DFT results

Mg$_2$CdZn$_2$S$_5$ in I$\bar{4}$m2, no. 119; GGA-PBEsol; hole effective mass (harmonic mean over directions): 0.498 mₑ; Hill shear modulus: 22.57 GPa; Young's modulus E in the Hill approximation: 60.77 GPa; C11: 105.0 GPa; C12: 35.12 GPa
InAsO2 in R-3m, on the lattice of InScO2; HSE06; density of states N(E) averaged over approximately E$_F$ ± 0.2 eV: 0.141 states/eV per atom
TiMo2GaC2 in P63/mmc; GGA-PBEsol; lowest ω$_{opt}$(Γ) (< 0 if imaginary): 70.01 cm⁻¹; basal-plane resistivity due to electron-phonon scattering at 300 K: 33.58 μΩ·cm; phonon-limited electrical resistivity ρ$_c$ at 300 K: 104.9 μΩ·cm; electron-phonon coupling parameter: 0.421; electronic MFP λ$_e$ (T = 300 K): 4.173 nm
HfSn$_3$O$_8$ in P$\bar{4}$m2, no. 115, [001] axis strained by -1.5%, remaining dimensions unchanged; HSE06+BSE; n at 589 nm including e–h interaction: 1.958
HfAu$_2$Cu in P4/mmm, no. 123; GGA-PBEsol; lowest ω$_{opt}$(Γ) (< 0 if imaginary): 80.49 cm⁻¹
CsAgO$_2$ in C2/c, no. 15; GGA-PBEsol; incompressibility: 26 GPa
TaRuAs in F-43m; evGW0@r2SCAN; calculated direct band gap: 1.535 eV
L12 Mn3Ge in Pm-3m, +1.2% uniaxial strain along [001]; PBEsol+DMFT; largest long-lived d-shell local moment in the paramagnetic state: 2.891 μ_B; maximum short-time (τ = 0) d-shell moment: 3.235 μ_B